| Compound | Symmetry | Functional | Bulk modulus B [GPa] |
|---|---|---|---|
| MnS₃O₉ | Cc | r²SCAN+U | 18 |
| Pd₃Bi₂S₂ | I2₁3 | r²SCAN | 72 |